When RbGeSbI6 in P312 is calculated with r2SCAN+SOC, the mean electron effective mass is 0.77 electron masses.

We ran PBEsol on NaCu2PSe4 in I-42m and found that its mean electron effective mass is 0.14 electron masses.